First-principles data

CoNbF7 in P21/m
functional: PBE+U
lattice constant a: 5.332 Å
unit cell dimension b: 8.001 Å
c-axis length: 6.846 Å
angle β between the conventional lattice vectors a and c: 112.8 deg

GdLaP10 in P21/m
functional: PBE+U
lattice constant a: 5.457 Å
unit cell dimension b: 9.589 Å
c-axis length: 10.14 Å
angle β between the conventional lattice vectors a and c: 102.2 deg

burnt lime
functional: LDA
lattice constant a: 4.710 Å
ρ: 3.566 g/cm3
average distance from each atom to its closest neighbor: 2.355 Å
lab value: a = 4.8 Å (sodium chloride structure, 298 K), density 3.4 g/cm³ (298 K)

WZ indium monoarsenide
functional: PBE
lattice constant a: 4.369 Å
c-axis length: 7.175 Å
ρ: 5.313 g/cm3
average distance from each atom to its closest neighbor: 2.678 Å
shortest In–neighbor distance in the first coordination shell: 2.678 Å
maximum first-shell In–neighbour separation r_max: 2.687 Å
lab value: a = 4.274 Å (wurtzite); InAs (F-43m): density 5.68 g/cm³ (300 K)